Task: estimate the HSE06 hybrid DFT result for interstitial-type Na defect near the boundary of non-crystalline Al2O3 on non-crystalline InGa3Zn2O8 (1.5 Å into the amorphous InGa3Zn2O8 from interface 2, bonded to 5 O + 1 Zn at charge +1) (remark: one site in one model; shallow levels aren't counted; includes a wider rearrangement of the stack; the defect moves or rebonds away from this site).
Answer: stable charge across the gap of amorphous InGa3Zn2O8 1 e